r2SCAN meta-GGA predicts that O1 S5 W2 (I4/mmm) (remark: doubtful: the cell and its end members may not have kept one structure) has an excess enthalpy over a mechanical mixture of Pm-3m WO3 and Pm-3m WS3 of 48.26 meV per atom.